Simulation summary

- wurtzite ZnO (space group P63mc), interstitial Cu, charge +1: DFT-PBEsol on-site force constant of Cu along the softest direction 2.2 eV/Å², intermediate principal value of the onsite force-constant tensor Φii of the copper atom 10.3 eV/Å², maximum principal value of the onsite force-constant tensor Φii of the copper atom 32.8 eV/Å²
- indium phosphide InP, copper at the indium position, in the q = -2 charge state: DFT-r2SCAN diagonal element of the isotropic on-site force-constant matrix of Cu 4.9 eV/Å²
- 4H-CSi, copper at the carbon position, polytype 4H, site C(k), defect charge +3, Cu off-site after relaxation: DFT-r2SCAN on-site force constant of Cu along the softest direction 6.6 eV/Å², intermediate principal value of the onsite force-constant tensor Φii of the copper atom 6.6 eV/Å², maximum principal value of the onsite force-constant tensor Φii of the copper atom 11.6 eV/Å²
- alpha-Al2O3 (space group R-3c), Cu on Al's site, charge -2, Cu relaxed off the site: DFT-HSE06 on-site force constant of Cu along the softest direction 2.9 eV/Å², intermediate principal value of the onsite force-constant tensor Φii of the copper atom 12.9 eV/Å², maximum principal value of the onsite force-constant tensor Φii of the copper atom 12.9 eV/Å²
- diamond (C), copper interstitial, in the q = +1 charge state: DFT-r2SCAN (remark: rough, as a distortion around the defect is nearly unstable) diagonal element of the isotropic on-site force-constant matrix of Cu 33.1 eV/Å²
- zincblende BN, copper at the boron position, in the q = -2 charge state: DFT-PBEsol (remark: from a small supercell, whose images affect the defect strongly) diagonal element of the isotropic on-site force-constant matrix of Cu 23.5 eV/Å²